First-principles data

Compound & Space group & Case & Functional & Remark & Result \\
\hline
AlPt & P213, #198 & freestanding 0.75-nm-diameter nanowire oriented along the [111] direction, 26 atoms/cell, cell formula Al13Pt13 & r2SCAN & partly reconstructed from the ideal cut & density of states at the Fermi level 0.373 states/(eV atom) \\
Rh & Fm-3m & free-standing 1.1 nm thick (111) film, 5 atomic layers, with 8 H atoms/nm² adsorbed in an ordered layer on the top face & r2SCAN & magnetic here, unlike the bulk, perhaps spuriously; functionals differ widely on its moments & electronic density of states D(EF) per atom of the conducting material 1.30 states/(eV atom) \\
RuSi & Pm-3m, #221 & self-supporting film (orientation (100), thickness 1.9 nm), 13 atomic planes thick, silicon outermost on each side & PBEsol on rescaled r2SCAN geometries & - & density of states at the Fermi level 0.405 states/(eV atom) \\
AlRh & Pm-3m, #221 & randomly distributed C interstitials, 2.8 for every 100 atomic sites of the perfect crystal & PBEsol & a cell changed shape, which a film might not allow & density of states at the Fermi level 0.37 states/(eV atom) \\
AlIr & Pm-3m, #221 & random distribution of Ir on the Al sublattice, 12% of Al sites, equivalent to 6.1 per 100 total lattice sites & LDA on PBEsol geometries & a cell changed shape, which a film might not allow & density of states at the Fermi level 0.35 states/(eV atom) \\
W & Im-3m & randomly placed interstitial B atoms, 6.0 per 100 lattice sites & PBEsol & - & density of states at the Fermi level 0.50 states/(eV atom) \\
ScAl3 & Pm-3m, #221 & freestanding 0.46-nm-diameter nanowire oriented along the [100] direction, 4 atoms/cell, cell formula Al3Sc & PBEsol on rescaled r2SCAN geometries & - & density of states at the Fermi level 1.38 states/(eV atom) \\
Ir & Fm-3m & free-standing 1.11 nm thick (111) film, 5 atomic layers, with 7.8 Cl atoms/nm² adsorbed in an ordered layer on the top face & PBEsol on rescaled r2SCAN geometries & - & electronic density of states D(EF) per atom of the conducting material 1.13 states/(eV atom) \\
NiSi2 & Fm-3m & free-standing 1.24 nm thick (111) film, 12 atomic layers, both faces Si-terminated and cut 0.78 Å above the next Ni layer, with 8 Cl atoms/nm² adsorbed in an ordered layer on the top face & r2SCAN & - & electronic density of states D(EF) per atom of the conducting material 0.206 states/(eV atom) \\
Ru & P63/mmc, #194 & self-supporting film (orientation (0001), thickness 0.43 nm), 2 monolayers & PBEsol + non-self-consistent spin-orbit coupling on rescaled r2SCAN geometries & - & density of states at the Fermi level 1.05 states/(eV atom) \\
CoSi & P213 & randomly placed Ge atoms on Si sites, 6.2 per 100 lattice sites, or 12% of the Si sites & r2SCAN on PBEsol geometries & - & density of states at the Fermi level 0.16 states/(eV atom) \\
NbAs & I41md, #109 & freestanding 0.44-nm-diameter nanowire oriented along the [100] direction, 3 atoms/cell, cell formula NbAs2 & RPBE on rescaled r2SCAN geometries & - & density of states at the Fermi level 0.680 states/(eV atom) \\